tetragonal Zn3MnO4 (zinc manganese oxide) (space group I-42m, #121)
functional: r²SCAN+U
largest spin moment within a sphere: 4.04 μB

CsCuRuF6 (space group C2/c)
functional: DFT (r2SCAN)
largest spin moment within a sphere: 0.69 μB
mean spin splitting in the top 1 eV of filled states: 0.045 eV
mean spin splitting in the bottom 1 eV of empty states: 0.016 eV
best other order less best altermagnet: 0.9 meV per magnetic atom